DFT results

With PBEsol, we obtain for Ta3Ru2 (R-3m) a shear modulus of 90 GPa and a Young's modulus E of 241 GPa. Calculations on CdIn (R-3m) with LDA yield a shear modulus of 16 GPa and a Young's modulus E of 44 GPa. With r2SCAN, we obtain for Mg2OsH6 (Fm-3m) a shear modulus of 59 GPa and a Young's modulus E of 143 GPa. Calculations on TlNbO2F2 (Pc) with r2SCAN yield a shear modulus of 20 GPa and a Young's modulus E of 53 GPa. With r2SCAN, we obtain for In3S2 (C2/m) a shear modulus of 11 GPa and a Young's modulus E of 27 GPa. Calculations on BaMoO2F (P4/mmm) with r2SCAN+U yield a shear modulus of 65 GPa and a Young's modulus E of 168 GPa. Calculations on GdNi14O16 (P4/mmm) with r2SCAN+U yield a shear modulus of 98 GPa and a Young's modulus E of 249 GPa. With PBEsol, we obtain for Ti3ZnN (Pm-3m) a shear modulus of 102 GPa and a Young's modulus E of 256 GPa. With r2SCAN, we obtain for Mn6WO12 (R-3) a shear modulus of 86 GPa and a Young's modulus E of 222 GPa. Calculations on V2O5 (Cc) with r2SCAN+rVV10 yield a shear modulus of 31 GPa and a Young's modulus E of 74 GPa. Calculations on MgAl2Te4 (I-42m) with r2SCAN+rVV10 yield a shear modulus of 17 GPa and a Young's modulus E of 43 GPa. With r2SCAN, we obtain for Sc2AlN (P6_3/mmc) a shear modulus of 83 GPa and a Young's modulus E of 201 GPa. With r2SCAN, we obtain for HfTa2Nb4 (I4/mmm) a shear modulus of 36 GPa and a Young's modulus E of 99 GPa. Calculations on CeAl (Pm-3m) with r2SCAN yield a shear modulus of 31 GPa and a Young's modulus E of 79 GPa. Calculations on ZrNbCuSi2As2 (P4/nmm) with r2SCAN yield a shear modulus of 85 GPa and a Young's modulus E of 213 GPa. Calculations on HfMo2O5 (Cmcm) with r2SCAN+U yield a shear modulus of 55 GPa and a Young's modulus E of 149 GPa. Calculations on Cs3CuO3 (Pbca) with r2SCAN+U yield a shear modulus of 12 GPa and a Young's modulus E of 31 GPa. Calculations on RbLi2I2Br (Pmn2_1) with r2SCAN+rVV10 yield a shear modulus of 4 GPa and a Young's modulus E of 11 GPa. Calculations on WGe2 (I4/mmm) with r2SCAN yield a shear modulus of 154 GPa and a Young's modulus E of 365 GPa. Calculations on Y2RhIrTe2 (I-42d) with r2SCAN+rVV10 yield a shear modulus of 53 GPa and a Young's modulus E of 138 GPa. Calculations on Pd2AuCd (P4/mmm) with r2SCAN yield a shear modulus of 41 GPa and a Young's modulus E of 112 GPa. With r2SCAN+rVV10, we obtain for Sn2TeI2 (R-3m) a shear modulus of 11 GPa and a Young's modulus E of 29 GPa. With r2SCAN, we obtain for Sc4NbV3Ir8Sb8 (C2) a shear modulus of 69 GPa and a Young's modulus E of 182 GPa. Calculations on MgV2N3 (R-3m) with r2SCAN yield a shear modulus of 187 GPa and a Young's modulus E of 456 GPa.